Simulation summary

Si3CGe2 [P3m1], Sb substituting for Ge (site 1 of 2), 1 in 8 by DFT (PBEsol) → ΔE_sub 1.05 eV